Simulation summary

glassy 55Nb2O5–45TeO2 (mol%) by r2SCAN+rVV10 (remark: a learned potential made the glass) => density 4.622 g/cm³, Young's modulus 62.489 GPa, mean coordination of the cations 5.102, mean bond length 1.953 Å, formation energy -2.392 eV/atom
a-Fe39B33Co28 by r2SCAN (remark: a learned potential made the glass) => density 7.42 g/cm³
a-Co73Nb19Fe8 by r2SCAN (remark: a learned potential made the glass) => density 8.811 g/cm³, mean coordination 12.59, mean bond length 2.602 Å, formation energy 0.074 eV/atom
glassy 75Al2O3–25Sc2O3 (mol%) by r2SCAN+rVV10 (remark: a learned potential made the glass) => density 3.35 g/cm³
glassy Si0.62Al0.38O1.362N0.299 by a learned potential => density 2.600 g/cm³, number density 77.667 atoms/nm³, mean coordination of the cations 4.092
glassy As28Ge17Se55 by r2SCAN+rVV10 (remark: a learned potential made the glass) => density 4.346 g/cm³, Young's modulus 17.041 GPa, mean coordination 2.620, mean bond length 2.417 Å, formation energy -0.103 eV/atom
glassy 52.6GeO2–42.1ZnO–5.3Al2O3 (mol%) by r2SCAN+rVV10 (remark: a learned potential made the glass) => density 4.76 g/cm³
glassy Ge33As17Te50 by r2SCAN+rVV10 (remark: a learned potential made the glass) => density 5.29 g/cm³
glassy Ge18Se70Te12 by r2SCAN+rVV10 (remark: a learned potential made the glass) => density 4.42 g/cm³
a-Fe59Co18Nb16P7 by r2SCAN (remark: a learned potential made the glass) => density 7.93 g/cm³
glassy 38.9Al2O3–36.1ZrO2–25HfO2 (mol%) by r2SCAN+rVV10 (remark: a learned potential made the glass) => density 5.18 g/cm³
glassy Ag19Se81 by r2SCAN+rVV10 (remark: a learned potential made the glass) => density 5.34 g/cm³
glassy 58.3SiO2–37.5MgO–4.2Al2O3 (mol%) by r2SCAN+rVV10 (remark: a learned potential made the glass) => density 2.62 g/cm³
glassy As32Sb15Te29.7S23.3 by a learned potential => density 4.766 g/cm³, number density 32.768 atoms/nm³, mean coordination 2.589
a-Fe54Co34Ta12 by r2SCAN (remark: a learned potential made the glass) => density 9.68 g/cm³
amorphous Ti57Ga37Ta6 oxide by r2SCAN+rVV10 (remark: a learned potential made the glass) => density 4.702 g/cm³, Young's modulus 117.810 GPa, mean coordination of the cations 5.319, mean bond length 1.931 Å, formation energy -2.841 eV/atom